A neutral vacant Nb site (VNb) in A15 GaNb3 (32-atom cell) was studied in r2SCAN+SOC, where its DOS within ~0.4 eV of EF equals 1.046 states/eV per atom.

a MnNb2(0001) slab in P-3m1 (8.5 Å film) was studied in DFT-LDA (remark: doubtful), where its workfunction equals 3.86 eV.